Computed values

[HSE03] rhombohedral Co3Ni (11-20) [#166], thickness t = 6.1 Å: magnetic moment per atom = 1.67 μ_B/atom